First-principles data

crystal & space group & theory & spontaneous polarisation [μC/cm2] & upper-bound estimate of the polarization reversal barrier Eb [meV atom⁻¹] & upper bound to the double-well depth of the polar distortion [meV atom⁻¹] & ideal polarisation reversal field (upper limit) [MV/cm] & energy of the nonpolar reference structure relative to the polar phase [meV atom⁻¹] \\
\hline
Cd3BeO4 & Pmn21 & r2SCAN meta-GGA & 79.1 & 127 & 127 & 31.0 & 127 \\